Formula	System	Functional	Remark	Result
phosphosilicate glass (PSG) with P:Si = 1:8 (Si<sub>32</sub>P<sub>4</sub>O<sub>74</sub> model)	reaction P-O + NH3 → P-NH2 + H-O of one molecule with one P-O bond, at one 1.57 Å bond picked as typical, with the attacked P bonded to 4 O, and the leaving O to 1 P and 1 Si at an angle of 134° to the bond, at the transition state	r2SCAN+rVV10	the glass is a bond-switching model; the highest of 2 saddles; the H passes by way of another atom; a higher saddle may lie on the way	imaginary wavenumber with the rest of the glass held still 1246 cm-1; distance from the attacked P to the leaving O 1.60 Å; distance from the attacked P to the molecule's N 1.91 Å; distance from the molecule's N to the transferred H 1.32 Å; distance from the leaving O to the transferred H 2.87 Å
hydrogenated amorphous silicon carbide (SiC:H) with 42% H (modelled as Si40C44H60)	reaction Si-C + H2 → Si-H + H-C of one molecule with one Si-C bond, at one 1.88 Å bond picked as typical, with the attacked Si bonded to 1 H and 3 C, and the leaving C to 2 H and 2 Si at angles of 108°, 111° and 112° to the bond, at the transition state	r2SCAN+rVV10	the glass is a bond-switching model; other bonds change too	imaginary wavenumber with the rest of the glass held still 901 cm-1; distance from the attacked Si to the leaving C 2.28 Å; distance from the attacked Si to the molecule's attacking H 1.67 Å; distance from the molecule's attacking H to the transferred H 1.20 Å; distance from the leaving C to the transferred H 1.28 Å
amorphous SiO2 with one OH group to six Si (modelled as Si36O75H6)	reaction Si-OH + H2O → Si-OH + H2O of one molecule with one Si-OH bond, at one 1.61 Å bond picked as typical, with the attacked Si bonded to 4 O, and the leaving O to 1 H and 1 Si at an angle of 127° to the bond, at the transition state	r2SCAN+rVV10	the glass is a bond-switching model	imaginary wavenumber with the rest of the glass held still 635 cm-1; distance from the attacked Si to the leaving O 1.78 Å; distance from the attacked Si to the molecule's O 1.86 Å; distance from the molecule's O to the transferred H 1.38 Å; distance from the leaving O to the transferred H 1.09 Å
amorphous organosilicate dielectric (SiCOH) averaging 0.33 methyl groups per silicon atom (simulated as Si<sub>30</sub>C<sub>10</sub>O<sub>55</sub>H<sub>30</sub>)	reaction Si-CH3 + HCl → Si-Cl + CH4 of one molecule with one Si-CH3 bond, at one 1.84 Å bond picked for a low transition state, with the attacked Si bonded to 3 O and 1 C, and the leaving C to 3 H and 1 Si at angles of 110°, 111° and 112° to the bond, at the transition state	r2SCAN+rVV10	the glass is a bond-switching model	imaginary wavenumber with the rest of the glass held still 267 cm-1; distance from the attacked Si to the leaving C 2.16 Å; distance from the attacked Si to the molecule's Cl 2.60 Å; distance from the molecule's Cl to the transferred H 1.85 Å; distance from the leaving C to the transferred H 1.20 Å
standard-density a-SiO<sub>2</sub> network prepared by the bond-switch technique	reaction Si-O + H2O → Si-OH + H-O of one molecule with one Si-O bond, at one 1.63 Å bond picked for a low transition state, with the attacked Si bonded to 4 O, and the leaving O to 2 Si at an angle of 130° to the bond, at the transition state	r2SCAN+rVV10	the glass is a bond-switching model	imaginary wavenumber with the rest of the glass held still 857 cm-1; distance from the attacked Si to the leaving O 1.98 Å; distance from the attacked Si to the molecule's O 1.73 Å; distance from the molecule's O to the transferred H 1.12 Å; distance from the leaving O to the transferred H 1.32 Å
amorphous SiOCN network in which 11% of the atoms are hydrogen (simulation cell Si<sub>40</sub>O<sub>40</sub>N<sub>18</sub>C<sub>10</sub>H<sub>14</sub>)	reaction Si-N + HCl → Si-Cl + H-N of one molecule with one Si-N bond, at one 1.72 Å bond picked for a low transition state, with the attacked Si bonded to 1 O and 3 N, and the leaving N to 1 H and 2 Si at angles of 116° and 116° to the bond, at the transition state	r2SCAN+rVV10	the glass is a bond-switching model; the highest of 2 saddles; the attacked bond doesn't fully break	imaginary wavenumber with the rest of the glass held still 293 cm-1; distance from the attacked Si to the leaving N 1.72 Å; distance from the attacked Si to the molecule's Cl 3.88 Å; distance from the molecule's Cl to the transferred H 1.29 Å; distance from the leaving N to the transferred H 2.49 Å
a-SiCN:H with 39 at.% H (modeled as Si<sub>36</sub>N<sub>22</sub>C<sub>28</sub>H<sub>54</sub>)	reaction Si-H + CH3OH → Si-OCH3 + H2 of one molecule with one Si-H bond, at one 1.49 Å bond picked as typical, with the attacked Si bonded to 1 H, 2 N and 1 C, and the leaving H to 1 Si, at the transition state	r2SCAN+rVV10	the glass is a bond-switching model	imaginary wavenumber with the rest of the glass held still 1093 cm-1; distance from the attacked Si to the leaving H 1.76 Å; distance from the attacked Si to the molecule's O 1.95 Å; distance from the molecule's O to the transferred H 1.21 Å; distance from the leaving H to the transferred H 1.00 Å
amorphous silicon nitride with excess silicon and 13 at.% incorporated H (SiN:H, simulated as Si<sub>52</sub>N<sub>56</sub>H<sub>16</sub>)	reaction Si-H + HF → Si-F + H2 of one molecule with one Si-H bond, at one 1.48 Å bond picked as typical, with the attacked Si bonded to 1 H and 3 N, and the leaving H to 1 Si, at the transition state	r2SCAN+rVV10	the glass is a bond-switching model	imaginary wavenumber with the rest of the glass held still 719 cm-1; distance from the attacked Si to the leaving H 1.67 Å; distance from the attacked Si to the molecule's F 2.11 Å; distance from the molecule's F to the transferred H 1.14 Å; distance from the leaving H to the transferred H 1.01 Å
organosilicate glass (SiCOH) with one methyl group to each Si (modelled as Si22C22O33H66)	reaction Si-CH3 + H2O → Si-OH + CH4 of one molecule with one Si-CH3 bond, at one 1.84 Å bond picked as typical, with the attacked Si bonded to 3 O and 1 C, and the leaving C to 3 H and 1 Si at angles of 111°, 111° and 111° to the bond, at the transition state	r2SCAN+rVV10	the glass is a bond-switching model	imaginary wavenumber with the rest of the glass held still 1145 cm-1; distance from the attacked Si to the leaving C 2.18 Å; distance from the attacked Si to the molecule's O 1.85 Å; distance from the molecule's O to the transferred H 1.14 Å; distance from the leaving C to the transferred H 1.45 Å
porous OSG low-k dielectric (SiCOH) with Si:CH3 = 3:2 (represented by Si<sub>27</sub>C<sub>18</sub>O<sub>45</sub>H<sub>54</sub>)	reaction Si-O + H2O → Si-OH + H-O of one molecule with one Si-O bond, at one 1.61 Å bond picked for a low transition state, with the attacked Si bonded to 4 O, and the leaving O to 2 Si at an angle of 133° to the bond, at the transition state	r2SCAN+rVV10	the glass is a bond-switching model	imaginary wavenumber with the rest of the glass held still 646 cm-1; distance from the attacked Si to the leaving O 1.81 Å; distance from the attacked Si to the molecule's O 1.82 Å; distance from the molecule's O to the transferred H 1.35 Å; distance from the leaving O to the transferred H 1.10 Å
fluorine-doped silicate glass (SiOF) with 7 at% F (Si<sub>36</sub>F<sub>8</sub>O<sub>68</sub> supercell)	reaction Si-O + HCl → Si-Cl + H-O of one molecule with one Si-O bond, at one 1.62 Å bond picked as typical, with the attacked Si bonded to 4 O, and the leaving O to 2 Si at an angle of 142° to the bond, at the transition state	r2SCAN+rVV10	the glass is a bond-switching model; the highest of 2 saddles	imaginary wavenumber with the rest of the glass held still 219 cm-1; distance from the attacked Si to the leaving O 1.77 Å; distance from the attacked Si to the molecule's Cl 2.52 Å; distance from the molecule's Cl to the transferred H 1.67 Å; distance from the leaving O to the transferred H 1.12 Å
amorphous Si:H at 10 at.% H concentration (cell composition H<sub>12</sub>Si<sub>108</sub>)	reaction Si-H + H2O → Si-OH + H2 of one molecule with one Si-H bond, at one 1.5 Å bond picked as typical, with the attacked Si bonded to 2 H and 2 Si, and the leaving H to 1 Si, at the transition state	r2SCAN+rVV10	a learned potential made the glass	imaginary wavenumber with the rest of the glass held still 1224 cm-1; distance from the attacked Si to the leaving H 1.79 Å; distance from the attacked Si to the molecule's O 1.83 Å; distance from the molecule's O to the transferred H 1.15 Å; distance from the leaving H to the transferred H 1.16 Å